Compound	System	Method	Formation energy [eV atom⁻¹]
rhombohedral ZnIn2S4	two-dimensional structure, layer number N = 1	rev-vdW-DF2	-0.61